Simulation summary

compound & symmetry & functional & R at λ = 450 nm [%] & R at λ = 550 nm [%] & R at λ = 633 nm [%] & R at λ = 650 nm [%] \\
\hline
RhGa6 & #15 & DFT-r2SCAN & 66 & 67 & 68 & 68 \\
KTl3(CO3)4 & #155 & DFT-r2SCAN & 9 & 13 & 12 & 12 \\
ZrTiNi2Cu2Al2 & #115 & DFT-r2SCAN & 44 & 44 & 41 & 41 \\
Ca2Pd3Sn4 & Cmce & DFT-r2SCAN & 50 & 61 & 63 & 64 \\
Sc2MoB6 & #191 & DFT-r2SCAN & 49 & 48 & 52 & 52 \\
BaMg2Ir & Cmcm & DFT-r2SCAN & 51 & 50 & 55 & 55 \\
CrFe2B4 & Immm & DFT-r2SCAN & 47 & 48 & 52 & 52 \\
NiAuSe2 & #166 & DFT-r2SCAN & 31 & 40 & 35 & 33 \\
Sr3MgO & Pm-3m & r2SCAN+rVV10 & 45 & 36 & 37 & 37 \\
La4NiZn3 & #123 & DFT-r2SCAN & 58 & 61 & 57 & 58 \\
NbW5Mo6 & #71 & DFT-r2SCAN & 56 & 54 & 57 & 59 \\
RuIr3Ga4 & I4/mmm & DFT-r2SCAN & 47 & 43 & 45 & 46 \\
Ca2Pd3P & #166 & DFT-r2SCAN & 52 & 53 & 53 & 56 \\
Ti3WC4 & #166 & DFT-r2SCAN & 45 & 40 & 40 & 41 \\
Zr2TiAg & P4/mmm & DFT-r2SCAN & 53 & 63 & 69 & 69 \\
SrZn2Sn2 & #139 & DFT-r2SCAN & 56 & 53 & 60 & 62 \\
MgZr2Zn2 & #127 & DFT-r2SCAN & 50 & 56 & 60 & 60 \\
Co2RhIr & #119 & DFT-r2SCAN & 71 & 71 & 68 & 67 \\
Sr2PdPt3Sn4 & P-4m2 & DFT-r2SCAN & 49 & 62 & 66 & 68 \\
TiPtGa & #194 & DFT-r2SCAN & 49 & 53 & 54 & 54 \\
Ba2In7Ga & P-4m2 & DFT-r2SCAN & 65 & 59 & 58 & 58 \\
BaIrSb2 & #166 & r2SCAN+rVV10 & 37 & 39 & 35 & 34 \\
Y2Pd4GaAl3 & #115 & DFT-r2SCAN & 46 & 60 & 72 & 72 \\
Laves phase U2Fe3Ge & #194 & DFT-r2SCAN & 55 & 57 & 61 & 62 \\
SrCaGe4 & #71 & DFT-r2SCAN & 48 & 39 & 38 & 38 \\